1. the gas-phase dissociative ionization e⁻ + TaOCl2 → TaOCl⁺ + Cl + 2 e⁻: ωB97M-V//ωB97X-D3(BJ) (remark: not checked against measurements) thermochemical threshold energy at 0 K 13.22 eV
2. amorphous In-Ga-O with In:Ga = 1:1, Ga atom (bonded to 4 O; 2.89 Å from the defect) at an O vacancy (charge +2; the missing O was bonded to 1 In and 3 Ga; nearest metals In at 2.0 Å, Ga at 2.3 Å, Ga at 2.5 Å, Ga at 2.6 Å and Ga at 2.9 Å): DFT (r2SCAN) (remark: not checked against measurements; a learned potential made the glass; without the cell's charged background, about 0.2 eV higher per unit of positive charge; with the core hole its sign may differ) initial-state Ga 1s binding-energy shift (relative to its element's mean in the defect-free film) 0.54 eV, initial-state Ga 1s binding-energy shift (relative to the same atom without the defect) 0.37 eV